Computed values

Task: estimate the r²SCAN result for LaTiIr2Ga (I-4m2).
Answer: optical dielectric constant (real part, 633 nm) 13 and imaginary relative permittivity (2nk) at 633 nm 17

Q: What does r²SCAN give for Y4SiAs2S (P2/m)?
A: The optical dielectric constant (real part, 633 nm) is 6.6 and the imaginary relative permittivity (2nk) at 633 nm is 9.3.

Task: estimate the r²SCAN result for Y4AsP2S (P2/m).
Answer: optical dielectric constant (real part, 633 nm) 7.9 and imaginary relative permittivity (2nk) at 633 nm 4.8

Task: estimate the r²SCAN result for Sr3Ga2Ge4 (C2/m).
Answer: optical dielectric constant (real part, 633 nm) 11 and imaginary relative permittivity (2nk) at 633 nm 10

Task: estimate the r²SCAN+rVV10 result for Ca3Y3MgSe8 (R-3m).
Answer: optical dielectric constant (real part, 633 nm) 4.8 and imaginary relative permittivity (2nk) at 633 nm 0.22

Task: estimate the r²SCAN result for BaSrSnGe (Amm2).
Answer: optical dielectric constant (real part, 633 nm) 14 and imaginary relative permittivity (2nk) at 633 nm 15

Q: What does r²SCAN give for CaAu2Zn2Ga (P-3m1)?
A: The optical dielectric constant (real part, 633 nm) is -14 and the imaginary relative permittivity (2nk) at 633 nm is 19.

Q: What does r²SCAN give for La3NiPt2Sn3 (P-62m)?
A: The optical dielectric constant (real part, 633 nm) is 0.88 and the imaginary relative permittivity (2nk) at 633 nm is 20.

Task: estimate the r²SCAN+rVV10 result for In3SnSe4 (I4/mmm).
Answer: optical dielectric constant (real part, 633 nm) 3.5 and imaginary relative permittivity (2nk) at 633 nm 6.9

Q: What does r²SCAN give for La3InO3 (C2/m)?
A: The optical dielectric constant (real part, 633 nm) is 0.95 and the imaginary relative permittivity (2nk) at 633 nm is 9.3.

Task: estimate the r²SCAN result for Ba2Ag6AuZn (C2/m).
Answer: optical dielectric constant (real part, 633 nm) -10 and imaginary relative permittivity (2nk) at 633 nm 11

Task: estimate the r²SCAN result for Ba2CuGa3Al4 (P-4m2).
Answer: optical dielectric constant (real part, 633 nm) 2.7 and imaginary relative permittivity (2nk) at 633 nm 26

Task: estimate the r²SCAN result for MnFe2 (I4/mmm).
Answer: optical dielectric constant (real part, 633 nm) -6.7 and imaginary relative permittivity (2nk) at 633 nm 33

Task: estimate the r²SCAN result for CaSc2Pd4Zn (R-3m).
Answer: optical dielectric constant (real part, 633 nm) -2.1 and imaginary relative permittivity (2nk) at 633 nm 7.3

Task: estimate the r²SCAN result for Mg2AgAl2 (C2/m).
Answer: optical dielectric constant (real part, 633 nm) -26 and imaginary relative permittivity (2nk) at 633 nm 36

Task: estimate the r²SCAN result for HfGa2Al3 (P-4m2).
Answer: optical dielectric constant (real part, 633 nm) 0.70 and imaginary relative permittivity (2nk) at 633 nm 33

Q: What does r²SCAN give for U2SnN2 (I4/mmm)?
A: The optical dielectric constant (real part, 633 nm) is 8.2 and the imaginary relative permittivity (2nk) at 633 nm is 18.

Task: estimate the r²SCAN result for TaRh2Zn (I4/mmm).
Answer: optical dielectric constant (real part, 633 nm) 15 and imaginary relative permittivity (2nk) at 633 nm 22

Task: estimate the r²SCAN result for BaRuGe3 (I4mm).
Answer: optical dielectric constant (real part, 633 nm) -8.3 and imaginary relative permittivity (2nk) at 633 nm 16

Task: estimate the r²SCAN result for YRuGeSi (P21/m).
Answer: optical dielectric constant (real part, 633 nm) 5.9 and imaginary relative permittivity (2nk) at 633 nm 13

Task: estimate the r²SCAN result for YRh4ZnGa2 (P4/mmm).
Answer: optical dielectric constant (real part, 633 nm) 7.7 and imaginary relative permittivity (2nk) at 633 nm 20

Task: estimate the r²SCAN result for Pd2Pt2P (Ccc2).
Answer: optical dielectric constant (real part, 633 nm) -5.8 and imaginary relative permittivity (2nk) at 633 nm 21

Q: What does r²SCAN give for Ca2LaYS4 (P2/m)?
A: The optical dielectric constant (real part, 633 nm) is 0.08 and the imaginary relative permittivity (2nk) at 633 nm is 1.4.

Q: What does r²SCAN give for V4Mo3Cr (P4/mmm)?
A: The optical dielectric constant (real part, 633 nm) is 3.8 and the imaginary relative permittivity (2nk) at 633 nm is 29.